crystal	symmetry	theory	remark	highest-frequency Γ mode without LO–TO splitting [1/cm]
Al2BePo4	#82	r²SCAN+rVV10	without LO-TO splitting	431